formula  case  method  remark  energy of the heaped or upright form less the flat-lying form [eV]
5-atom Fe cluster on bare Ti-terminated TiN(111)  unreacted with the surface  RPBE  the same calculation in r2SCAN+rVV10 missed its lab check; the slab's magnetism may be an artefact; its magnetic state differs between methods  1.03
Rh_3 cluster on the clean GaN(10-10) surface  unreacted with the surface  rev-vdW-DF2  the same calculation in r2SCAN+rVV10 missed its lab check; the heaped form may be barely stable, or a saddle  1.81
a 5-atom Ag cluster on α-cristobalite SiO2(101) with 4.9 F per nm²  unreacted with the surface  PBEsol  the same calculation in r2SCAN+rVV10 missed its lab check; the program warned about an electronic state  -0.02
adsorbed Rh cluster of size n = 6 on Pt(111)  unreacted with the surface  r²SCAN+rVV10  this method missed its lab check; includes a change of the slab's own moment; its magnetic state differs between methods  0.75